Simulation summary

EV93 predicts that RbLiZnTe2 (I-4m2, No. 119) (same cell size and shape as KLiZnTe2) has a calculated lowest direct bandgap of 2.204 eV. HLE16 gives LiH4PCO3 (P21/c) (-1.2% uniaxial strain along [010]) a calculated lowest direct bandgap of 8.069 eV. DD-RSH-CAM predicts that C4H12Cl6O4Ta2 (P-1, No. 2) has a calculated lowest direct bandgap of 6.512 eV. r2SCAN predicts that YCuSnS3 (P21/m, No. 11) (-1.5% isotropic strain within the (001) plane) has a calculated lowest direct bandgap of 1.745 eV. HSE06 predicts that MgZnTe2 (Pmn21, No. 31) (+1% uniaxial strain parallel to [100]) has a calculated lowest direct bandgap of 2.569 eV, a strain-induced change in total energy of 0.465 meV per atom and a stress along the uniaxial loading direction (positive for tension) of 0.494 GPa. HSE06 predicts that TeSe3O (P1) (at 4 GPa) has a calculated lowest direct bandgap of 1.738 eV. GFN1-xTB (tight binding) gives TiSi4C5 (R3m, No. 160) a calculated lowest direct bandgap of 0.901 eV. HSE06+D3 gives C30H20 (P-1) (at 2 GPa) a calculated lowest direct bandgap of 2.100 eV. GW (G0W0@PBEsol) gives W2S3Se (Cm, No. 8) (+2.4% isotropic strain within the (100) plane) a calculated lowest direct bandgap of 1.965 eV. HSE06 gives SrHfSe3 (Amm2) a calculated lowest direct bandgap of 1.436 eV and a median energy of optical transitions of 4.256 eV. LDA predicts that SnGeSe2 (Pm) (-0.75% uniaxial strain along [010]) has a calculated lowest direct bandgap of 0.819 eV. PBE0 predicts that RbLiGeF6 (P312, No. 149) has a calculated lowest direct bandgap of 9.462 eV. DSH predicts that ScBiO4 (Cmmm, No. 65) (external pressure of 4 GPa) has a calculated lowest direct bandgap of 2.998 eV. revTPSS gives Zn2Sb2O7 (C2/m) (+1.2% uniaxial strain along [001]) a calculated lowest direct bandgap of 2.067 eV. Experimentally, unstrained SnO2 (tetragonal, P42/mnm) has a band gap of 3.6 eV. WC predicts that rutile SnO2 (+3% isotropic strain within the (100) plane) has a calculated lowest direct bandgap of 0.281 eV. In experiments on Xe (solid, Fm-3m), the band gap is 9.28 eV (exciton absorption spectrum). HSE06+D3 gives Xe (Im-3m, No. 229) a calculated lowest direct bandgap of 7.379 eV.